First-principles data

SnS2 [Fd-3m] was studied in r2SCAN, where its me* equals 0.42 m0. monoclinic NbYO4 (strained +2.25% in shear between [100] and [010]) was studied in r2SCAN (remark: doubtful), where its me* equals 1.63 m0. Within r2SCAN, Cu3Y3SeS5 [P31m] is found to have a me* of 0.80 m0. Zn2Cd3MgSe6 [Cm] ((001) in-plane biaxial strain of -1.5%) was studied in AK13, where its me* equals 0.23 m0. Within HISS, CH3N3O2Se [P-1] (remark: doubtful) is found to have a me* of 3.37 m0. Within r2SCAN, InAlZnS2Te2 [C2] (remark: doubtful) is found to have a me* of 0.26 m0. β-PbO [Pbcm] (at 2 GPa) was studied in rev-vdW-DF2, where its me* equals 0.28 m0. Within rev-vdW-DF2, As2S3 [P-1] ((001) in-plane biaxial strain of +1%) is found to have a me* of 0.64 m0. CaMgPH [R-3m] was studied in PBEsol, where its me* equals 0.49 m0. Within mTASK, CF4 [Cmc2_1] is found to have a me* of 0.86 m0. InNF [C2/m] was studied in HSE06, where its me* equals 0.57 m0. CaSiN2 [I-42d] was studied in PBEsol, where its me* equals 1.31 m0. Within TASK, 3R-Lu2CCl2 (-1% uniaxial strain parallel to [1-100]) (remark: doubtful) is found to have a me* of 0.51 m0. MgLi2I4 [Cmmm] was studied in HSE06, where its me* equals 0.45 m0. rhombohedral AlBiO3 (-1.2% uniaxial strain parallel to [11-20]) was studied in HSE06, where its me* equals 0.35 m0. CS2 [P4_2/mnm] (P = 0.5 GPa) was studied in HSE06, where its me* equals 0.95 m0.